r2SCAN run on CsCl-type CsBr (Pm-3m) finished: atomic volume = 40.5 Å^3/atom
PBE+D3 run on BiSbSe2 (No. 156) (remark: doubtful: it includes the strain energy of another functional's geometry) finished: E_form = -0.24 eV atom⁻¹
r2SCAN run on Ge2Sb2S5 (No. 8) finished: atomic volume = 24.8 Å^3/atom
LDA run on ordered Hg0.5Zn0.5Se0.5Te0.5 (No. 160), -2% biaxial strain in the (10-10) plane finished: atomic volume = 27.2 Å^3/atom